At the r2SCAN meta-GGA level, orthorhombic Fe6Ni5Pd (Cmmm) shows a magnetisation of 1.76 T and a spin polarisation at Fermi level of -49 %.

At the r2SCAN meta-GGA level, orthorhombic ScFe6In6 (Immm) shows a magnetisation of 0.77 T and a spin polarisation at Fermi level of -37 %.

According to r2SCAN meta-GGA, orthorhombic Co2IrPt3 (Cmmm) has a magnetisation of 0.84 T and a spin polarisation at Fermi level of -9 %.

According to r2SCAN meta-GGA, PdCr3S6 (R-3) has a magnetisation of 0.14 T and a spin polarisation at Fermi level of -83 %.

According to r2SCAN meta-GGA, tetragonal MgNi5P (P4/mmm) has a magnetisation of 0.031 T and a spin polarisation at Fermi level of -40 %.

According to r2SCAN meta-GGA, monoclinic CrNi2Pd6 (C2/m) has a magnetisation of 0.058 T and a spin polarisation at Fermi level of 70 %.

At the r2SCAN meta-GGA level, tetragonal La6InSn (P4/mmm) shows a magnetisation of 0.066 T and a spin polarisation at Fermi level of 3 %.

At the r2SCAN+rVV10 level, C10H14B2Cl4CuN2O4 (P-1) shows a magnetisation of 0.030 T.